{"formula": "NiHf2N2", "sg": "No. 164", "xc": "r²SCAN", "mass density [g cm⁻³]": 10.33, "ΔE vs. competing phases [meV atom⁻¹]": 532, "energy of cohesion [eV atom⁻¹]": 6.42, "N(EF) [per eV per atom]": 0.32}